trigonal lithium strontium plutonium bromide (LiSrPuBr₆) (P3̄1c) was studied in r2SCAN+U, where its nearest neighbours (Li–Br) equals 2.77 Å, its nearest neighbours (Pu–Br) equals 2.89 Å and its nearest neighbours (Sr–Br) equals 3.07 Å.

rhombohedral titanium zinc carbide (Ti₂ZnC) (R3̄m) was studied in r2SCAN meta-GGA (remark: metallic, and in good metals electrons carry most of the heat), where its bulk over shear modulus equals 2.85, its longitudinal sound speed equals 6.05 km/s, its transverse sound speed equals 2.96 km/s, its mean sound speed equals 3.32 km/s, its Debye temperature equals 415 K and its minimum lattice thermal conductivity equals 1.2 W/(m K).

natrochalcite NaCu₂H₃S₂O₁₀ was studied in r2SCAN+U, where its volume equals 9.9 Å³ per atom.

orthorhombic barium samarium titanium oxide (BaSm₂Ti₃O₁₀) (Cmcm) was studied in r2SCAN shifted to the HSE06 gap, where its refractive index at 589 nm (along a) equals 2.18, its refractive index at 589 nm (along b) equals 2.22 and its refractive index at 589 nm (along c) equals 2.20.